DFT results

SrTe (strontium telluride) (space group P63/mmc, hexagonal), under 4.5 GPa pressure | optB88-vdW | softest optical mode frequency at q = 0 (negative if unstable): 93.56 cm^-1
CaSc2Rh3 (space group P4/mmm, tetragonal) | r2SCAN meta-GGA | softest optical mode frequency at q = 0 (negative if unstable): 80.60 cm^-1
Ba2ScFeO6 (space group Fm-3m, cubic) | r2SCAN meta-GGA (remark: not the ground state) | softest optical mode frequency at q = 0 (negative if unstable): 133.8 cm^-1
Au2N2C2SO (space group Pm, monoclinic) | rVV10 | softest optical mode frequency at q = 0 (negative if unstable): 46.48 cm^-1
In4N3As (space group Pm), on the lattice of In4N3P | r2SCAN meta-GGA | softest optical mode frequency at q = 0 (negative if unstable): 46.20 cm^-1
ZrSnO4 (space group Cmmm, orthorhombic), under 2 GPa pressure | optB88-vdW | softest optical mode frequency at q = 0 (negative if unstable): 105.8 cm^-1
MgFeF6 (space group R-3, rhombohedral), +0.8% equibiaxial strain in (0001) | DFT (PBEsol) | softest optical mode frequency at q = 0 (negative if unstable): -168.7 cm^-1
PbSi3CGe3 (space group Amm2), +2.25% biaxial strain in the (010) plane, other dimensions held | r2SCAN meta-GGA | softest optical mode frequency at q = 0 (negative if unstable): 50.17 cm^-1
3R-niobium diselenide (space group R3m, rhombohedral), +1% equibiaxial strain in (0001) | optB88-vdW | softest optical mode frequency at q = 0 (negative if unstable): 122.0 cm^-1
Te (tellurium) (space group P3121, trigonal) | DFT-LDA (remark: doubtful: it relaxed to a cell whose proportions differ from the given one's by over 8%) | softest optical mode frequency at q = 0 (negative if unstable): 81.65 cm^-1
HgRhF6 (space group R-3, rhombohedral) | PET-OMat-S (machine-learned potential) | softest optical mode frequency at q = 0 (negative if unstable): 92.29 cm^-1
B4P2AsSb (space group Pmm2) | GFN1-xTB (tight binding) | softest optical mode frequency at q = 0 (negative if unstable): 115.1 cm^-1
TiNbAl6 (space group C2/m, monoclinic) | DFT (PBEsol) | softest optical mode frequency at q = 0 (negative if unstable): 162.6 cm^-1 | dimensionless electron–phonon coupling λ_el-ph: 0.153 | average distance an electron travels between collisions at room temperature: 13.71 nm
ordered Mg0.5Hg0.5S (space group P3m1, trigonal), +2.25% axial strain in the [1-100] direction | PET-OMAD-S (machine-learned potential) | softest optical mode frequency at q = 0 (negative if unstable): 21.21 cm^-1
ordered In0.8Ga0.2P0.6Sb0.4 (space group R3m, rhombohedral) | r2SCAN meta-GGA | softest optical mode frequency at q = 0 (negative if unstable): 29.13 cm^-1
W2Al (space group I4/mmm, tetragonal), with the lattice vectors of V2Al | MACE-MPA-0 (machine-learned potential) | softest optical mode frequency at q = 0 (negative if unstable): 160.6 cm^-1
InGa5Sb6 (space group P3m1), -1% biaxial strain in the (10-10) plane | DFT (PBEsol) | softest optical mode frequency at q = 0 (negative if unstable): 25.00 cm^-1
K2MgH3F (space group Immm, orthorhombic), (001) biaxial strain, ε_∥ = +2%, ε_⊥ = 0 | r2SCAN meta-GGA | softest optical mode frequency at q = 0 (negative if unstable): 106.9 cm^-1 | mean electronic dielectric constant ε_∞: 2.596 | n_avg (long-wavelength limit, mean over directions): 1.611
PbCdSn2Se4 (space group C2/m), -1.5% biaxial strain in the (010) plane | r2SCAN meta-GGA | softest optical mode frequency at q = 0 (negative if unstable): 16.15 cm^-1
ordered Cs0.5Rb0.5Au (space group P4/mmm, tetragonal) | DFT (PBEsol) | softest optical mode frequency at q = 0 (negative if unstable): 35.22 cm^-1
Ta6IrPd (space group I4/mmm, tetragonal) | DFT (PBEsol) | softest optical mode frequency at q = 0 (negative if unstable): 26.37 cm^-1
ordered Sc0.5In0.25Al0.25N (space group P4mm, tetragonal) | PET-OMAD-S+D3(BJ) (machine-learned potential) | softest optical mode frequency at q = 0 (negative if unstable): -43.85 cm^-1
ZrFeRhGa (space group F-43m, cubic), under 6 GPa pressure | DFT (PBEsol) | softest optical mode frequency at q = 0 (negative if unstable): 204.3 cm^-1
Rb3BAs2 (space group C2/c, monoclinic) | r2SCAN meta-GGA | softest optical mode frequency at q = 0 (negative if unstable): 43.27 cm^-1 | mean electronic dielectric constant ε_∞: 4.197 | n_avg (long-wavelength limit, mean over directions): 2.049